First-principles data

A (110) film of TiPt (about 8 Å thick, with Pd for the outermost Pt) was studied in HISS, where its workfunction equals 4.13 eV.

The (110) surface of VNiGe (P21/m) (11.3 Å film) was studied in HSE06 hybrid DFT, where its workfunction equals 4.14 eV.

Within DFT (PBEsol), the Hf4TiZn5 (110) surface (No. 123) (4.6 Å film) is found to have a workfunction of 4.30 eV.

A sheet of TaMn2S6 (No. 12) (1 layer) was studied in r2SCAN meta-GGA, where its workfunction equals 5.31 eV.

The (100) surface of ZrTi2Nb6 (C2/m) (9.6 Å film) was studied in r²SCAN+SOC, where its workfunction equals 3.53 eV.

the AgAl3 (100) surface (No. 59) (8.7 Å film) was studied in r2SCAN meta-GGA (remark: doubtful), where its workfunction equals 4.02 eV.

A (110) film of BaCaZn (about 11 Å thick, with Sr for the outermost Ba) was studied in HISS, where its workfunction equals 2.83 eV.

the Ti2ZnSn (100) surface (No. 139) (4.0 Å film) was studied in rev-vdW-DF2, where its workfunction equals 4.16 eV.

The (110) surface of V3GaC (Cmcm) (8.5 Å film) was studied in DFT (PBEsol), where its workfunction equals 3.73 eV.

the Pt4Ni3Sn (100) surface (No. 139) (9.7 Å film) was studied in HSE06 hybrid DFT (remark: doubtful), where its workfunction equals 4.69 eV.

the Pd2InAl (110) surface (No. 123) (13.0 Å film) was studied in HISS (remark: doubtful), where its workfunction equals 4.73 eV.

Within SCAN+rVV10, the (001) facet of MgB4 (magnesium tetraboride) (No. 62) (14.8 Å film) is found to have a workfunction of 3.71 eV.

A (11-20) film of BaSr2Cu (about 9 Å thick (on the ordered crystal's own axes)) was studied in DFT (PBEsol), where its workfunction equals 2.56 eV.

Within EV93, the SrCo2N2 (101) surface (No. 140) (12.1 Å film) is found to have a workfunction of 3.14 eV.

the RuCoCu2Al5 (010) surface (No. 44) (18.5 Å film) was studied in DFT (PBEsol), where its workfunction equals 4.28 eV.

Within HSE06 hybrid DFT, a neutral missing tellurium atom (next to 3 Hf) in a sheet of Hf2NbTe6 (27-atom cell) is found to have a workfunction of 4.82 eV.

Within HISS, a (010) film of Cu5Sb (about 8 Å thick, with As for the outermost Sb) (remark: doubtful) is found to have a workfunction of 4.45 eV.

Within BLYP, the CaHg2 (11-20) surface (No. 191) (7.3 Å film) is found to have a workfunction of 2.12 eV.

Within DFT-LDA, the (311) facet of Po (polonium) (No. 221) (5.0 Å film) (remark: doubtful) is found to have a workfunction of 5.18 eV.

A (001) film of CoNi2 (about 10 Å thick) was studied in HSE03, where its workfunction equals 4.47 eV.

the V3PtN (100) surface (No. 12) (4.4 Å film) was studied in HSE06 hybrid DFT (remark: doubtful), where its workfunction equals 4.72 eV.

the Pt2AuSn4 (10-11) surface (No. 166) (11.3 Å film) was studied in DFT-LDA (remark: doubtful), where its workfunction equals 4.54 eV.

Within r²SCAN+rVV10, the TaNiGe (100) surface (No. 62) (9.3 Å film) is found to have a workfunction of 4.92 eV.

Within sX-LDA, the Au3ZnSn3 (11-20) surface (No. 148) (7.9 Å film) is found to have a workfunction of 4.42 eV.